DFT results

Fe2Ge (P63/mmc) by HSE06 (remark: doubtful) => lowest Γ-point phonon frequency excluding acoustic modes (imaginary reported as negative) -184.2 cm^-1